First-principles data

Q: What does DFT (PBEsol) give for a Cu-for-Ru substitution in SrRu2P2 (space group I4/mmm) (1 of 10 replaced)?
A: The substitutional energy is 1.5 eV.

Task: estimate the DFT (PBEsol) result for Hf substituting for Lu in M-type LuTaO4 (space group C2/c) (1 in 4).
Answer: substitutional energy 1.9 eV

Task: estimate the r2SCAN+SOC result for a Sr-for-Ta substitution in L12 TaRh3 (1 of 8 replaced) (remark: doubtful).
Answer: substitutional energy 3.2 eV

Task: estimate the DFT (r2SCAN) result for a Ga-for-Al substitution in La2PtAl (space group R3m) (1 of 8 replaced).
Answer: substitutional energy -0.2 eV

Q: What does r2SCAN+rVV10 give for an Ag-for-Cu substitution in CuSiO3 (space group Pmma) (1 of 8 replaced) (remark: not the ground state)?
A: The substitutional energy is 2.0 eV.

Q: What does MS0 give for a Ge-for-S substitution in CuAu-ordered CuInS2 (1 of 16 replaced) (remark: doubtful: it includes the strain energy of another functional's geometry)?
A: The substitutional energy is 2.3 eV.

Q: What does PET-OMat-S (machine-learned potential) give for Sb substituting for P (site 2 of 2) in Ta5As2P3 (space group P-6m2) (1 in 9)?
A: The substitutional energy is 2.8 eV.

Task: estimate the DFT (r2SCAN) result for Cr substituting for Bi in Bi2Si3O9 (space group P63/m) (1 in 4) (remark: doubtful).
Answer: substitutional energy -0.5 eV

Task: estimate the DFT-LDA result for a Ge-for-Al substitution in β-CoAl (1 of 16 replaced) (remark: doubtful: it includes the strain energy of another functional's geometry).
Answer: substitutional energy 0.8 eV

Task: estimate the rev-vdW-DF2 result for Sn substituting for Ti in Ti2GaN (space group P63/mmc) (1 in 16) (remark: doubtful: it includes the strain energy of another functional's geometry).
Answer: substitutional energy 4.4 eV

Task: estimate the DFT-LDA result for Pd substituting for Ag (site 3 of 3) in Ag3Cu3Al (space group R3m) (1 in 12) (remark: doubtful: it includes the strain energy of another functional's geometry).
Answer: substitutional energy -0.4 eV

Task: estimate the SOGGA result for Te substituting for Br in Rb2CuAuCl2Br4 (space group I4/mmm) (1 in 12) (remark: doubtful: it includes the strain energy of another functional's geometry).
Answer: substitutional energy 2.0 eV

Q: What does DFT (PBEsol) give for a Cu-for-Fe substitution (next to 4 Al and 10 Fe) in Fe3Al (space group P4/mmm) (1 of 24 replaced)?
A: The substitutional energy is 0.1 eV.

Q: What does DFT (r2SCAN) give for a Ga-for-Si substitution (3-fold site) in Hf3Cu4Si4 (space group C2/m) (1 of 12 replaced)?
A: The substitutional energy is 0.2 eV.

Task: estimate the DFT (PBEsol) result for Sn substituting for Hg in CdHgZnS3 (space group P21) (1 in 6).
Answer: substitutional energy 0.3 eV

Task: estimate the AM05 result for a Ga-for-Si substitution (site 2 of 3) in La2Pt3SnSi4 (space group C222) (1 of 12 replaced) (remark: doubtful: it includes the strain energy of another functional's geometry).
Answer: substitutional energy 0.4 eV

Task: estimate the vdW-DF-C09 result for a Bi-for-Sn substitution in GeSi3C3Sn (space group Pm) (1 of 4 replaced) (remark: doubtful: it includes the strain energy of another functional's geometry).
Answer: substitutional energy 1.4 eV

Task: estimate the TM result for a Ca-for-In substitution in delafossite AgInO2 (space group R-3m) (1 of 7 replaced) (remark: doubtful: it includes the strain energy of another functional's geometry).
Answer: substitutional energy -1.5 eV

Q: What does r2SCAN-L give for an I-for-Te substitution (site 2 of 2) in Nb2Te (space group C2/m) (1 of 12 replaced) (remark: doubtful: it includes the strain energy of another functional's geometry)?
A: The substitutional energy is 1.0 eV.

Q: What does MS-B86bl give for a Ti-for-Ni substitution in trirutile NiTa2O6 (1 of 4 replaced) (remark: doubtful: it includes the strain energy of another functional's geometry)?
A: The substitutional energy is -3.5 eV.

Q: What does DFT (PBEsol) give for a Ca-for-Y substitution in YCuO3 (space group Pnma) (1 of 8 replaced)?
A: The substitutional energy is 3.3 eV.

Q: What does optB88-vdW give for an In-for-Al substitution (site 2 of 4) in Al4HfZr2C6 (space group R3m) (1 of 16 replaced) (remark: doubtful: it includes the strain energy of another functional's geometry)?
A: The substitutional energy is 2.7 eV.

Task: estimate the SevenNet-0 (machine-learned potential) result for a Na-for-Sr substitution in SrRuIr2Ga4 (space group R-3m) (1 of 4 replaced).
Answer: substitutional energy 1.3 eV

Task: estimate the hybrid DFT (HSE06) result for a Ga-for-Ge substitution (site 7 of 7) in ordered Ge3.5Si2.5C (space group R3m) (1 of 21 replaced).
Answer: substitutional energy 0.4 eV